First-principles data

Ba2ZnN2(101) [I4/mmm] deposited on CaGa2As2(11-20) [R-3m]; r2SCAN+rVV10 with HSE06 band edges; valence offset (film less substrate): -0.562 eV; conduction offset (film less substrate): 0.219 eV
K2PtCl6(111) [Fm-3m] deposited on MoSe2(0001) [P6_3/mmc]; r2SCAN+rVV10 with HSE06 band edges; valence offset (film less substrate): -2.12 eV; conduction offset (film less substrate): -0.595 eV